At the harmonic transition-state theory on r²SCAN+rVV10//rev-vdW-DF2 level, CH3CH2I* → C2H5* + I* on Ru(0001) with 4.9 × 10¹⁴ I atoms/cm² present beforehand (lateral cell area: 1.02 nm²) (remark: the same calculation in rev-vdW-DF2 missed its lab check on clean surfaces' barriers; any barrier to entering the layer is left out; further bonds break past the saddle) shows a log₁₀ of the reaction probability per gas-surface collision at 300 °C, without blocking by the layer of 0.0.
According to harmonic transition-state theory on RPBE//rev-vdW-DF2, the reaction Mo((CH3)3CN)2Cl2* → Mo(CH3C(CH2)(CH3)N)((CH3)3CN)Cl2* + H* on Mo(110) precovered with 5.7 CH3 per nm² (lateral cell area: 1.75 nm²) (remark: may be too fast, as any rise to the separated fragments isn't counted) has a log₁₀ of the reaction probability per gas-surface collision at 300 °C, without blocking by the layer of -31.1.